Computed values

thermal ALD of IrSi on Si-terminated IrSi(011) (axes b < a < c) from IrCl(CO)3, then SiH2Cl2, doses: 10 Pa for 2 s then 100 Pa for 10 s, with 5 s purges by a mean-field microkinetic model on rev-vdW-DF2 (worse than guessing on published processes) (remark: this model missed its lab check; growth from the precursor alone may be false; the model has no sink for the precursor's carbon, so any that stays limits growth; some by-products' volatility is assumed; saturation is unsure, as dense layers rebuild the surface; no growth of IrSi, with solid C favoured; that may be false, as this functional puts deposition too far uphill) → net Ir growth per cycle at 100 °C 0.00 atoms/nm², net Si growth per cycle at 100 °C 0.00 atoms/nm²